Computed values

Crystal & Space group & Case & Functional & Remark & Result \\
\hline
InAl₃As₂Sb₂ (11-20) surface & P3m1 & 4.2 Å thick layer & PBEsol & - & ionization potential (IP) 5.42 eV \\
AgIn4 & I4/m & (001) surface, 4.9 Å film & r2SCAN+SOC & doubtful & work function 4.24 eV \\